First-principles data

formula  space group  system  theory  remark  highest optical phonon frequency at Γ [cm^-1]
HfZrPtTe6  P3m1, trigonal  -  r2SCAN+D3(BJ)  without LO-TO splitting  225
scandium arsenate (ScAsO4)  P2/c, monoclinic  -  DFT (r2SCAN)  without LO-TO splitting  809
delta′-dititanium nitride  -  +2% biaxial strain in the (001) plane, other dimensions held  hybrid DFT (HSE06)  without LO-TO splitting  646
PTeS  C2/m, monoclinic  -  PET-OMAD-S (machine-learned potential)  without LO-TO splitting  479
RbKAu2Se2  P-3m1, trigonal  -  DFT-PBEsol  without LO-TO splitting  129
Y2O2Se  P-3m1  -3% uniaxial strain along [11-20]  DFT (r2SCAN)  without LO-TO splitting  466
Nb5Ni  Cmmm, orthorhombic  -  PET-MAD-S 1.6 (machine-learned potential)  without LO-TO splitting  230
vacancy-ordered double perovskite cesium hexabromoplatinate  Fm-3m, cubic  -  DFT-PBEsol  without LO-TO splitting  231
CsLaS2O8  P-3m1, trigonal  -  SevenNet-0 (machine-learned potential)  without LO-TO splitting  1190
Ta6MoRh  Cmmm, orthorhombic  -  SevenNet-l3i5 (machine-learned potential)  without LO-TO splitting  180
CaHOF  R3m, rhombohedral  +1.6% biaxial strain in the (0001) plane  vdW-DF3-opt2  without LO-TO splitting  3477
TiNiGe  Pnma, orthorhombic  +2% uniaxial strain along [010]  MACE-MPA-0 (machine-learned potential)  without LO-TO splitting  278